compound & symmetry & case & method & remark & E_surf [J m-2] \\
\hline
monoclinic barium nickel phosphide BaNi3P2(100) & C2/m, no. 12 & 19.8 Å thick layer & WC & doubtful: it includes the strain energy of another functional's geometry & 1.35 \\
orthorhombic TiTaAl4 intermetallic & Cmcm, no. 63 & (010) slab, 18.2 Å thick layer & r2SCAN & - & 1.88 \\
monoclinic Fe5Ni7 intermetallic & C2/m, no. 12 & (100) slab, 5.3 Å thick layer & r2SCAN & - & 2.53 \\
monoclinic La3IrPt intermetallic & C2/m, no. 12 & (001) slab, 9.4 Å thick layer & PBEsol & - & 0.56 \\
Sb5Se8 & F-43m & (001) surface, 11.7 Å film & r²SCAN+D4+SOC & doubtful: it includes the strain energy of another functional's geometry & 0.19 \\
tetragonal Sc3ZnAl2 intermetallic & P4/mmm, no. 123 & (101) slab, 12.5 Å thick layer & HSE06 & doubtful: it includes the strain energy of another functional's geometry & 1.62 \\
tetragonal Au8Cu intermetallic & I4/mmm, no. 139 & (001) slab, 5.9 Å thick layer & r2SCAN & - & 1.15 \\
trigonal Y2ZnGa3 intermetallic & P3m1, no. 156 & (11-20) slab, 6.5 Å thick layer & PET-MAD-S 1.6 (machine-learned potential) & - & 1.36 \\
tetragonal ZrTa2Nb3 intermetallic & P4/mmm, no. 123 & (110) slab, 4.7 Å thick layer & r2SCAN & - & 2.12 \\
tetragonal scandium titanium tantalum oxide ScTiTaO6(100) & P4_2nm, no. 102 & 9.4 Å thick layer & r2SCAN & - & 1.13 \\
tetragonal yttrium palladium arsenide YPdAs2(100) & P4/nmm, no. 129 & 12.0 Å thick layer & MACE-MPA-0 (machine-learned potential) & doubtful: the cells may differ in a second way, such as a distortion that only some of them made, so their differences needn't come from the stated change & 0.97 \\
BaCaGa & P4/nmm & (101) surface, 17.2 Å film & MACE-MPA-0 (machine-learned potential) & - & 0.42 \\
tetragonal vanadium nitride V8N(100) & P4_2/mnm, no. 136 & 17.2 Å thick layer & HISS & doubtful: it includes the strain energy of another functional's geometry & 3.14 \\
tetragonal ruthenium niobium oxide RuNbO4(100) & P-42_1m, no. 113 & 7.2 Å thick layer & SG4 & - & 1.48 \\
Ba2GeO2S2 & P21/m & (010) surface, 15.3 Å film & r2SCAN & - & 0.50 \\
monoclinic zinc tin arsenide Zn2SnAs3(010) & Cc, no. 9 & 6.1 Å thick layer & HSE06 & doubtful: it includes the strain energy of another functional's geometry & 0.72 \\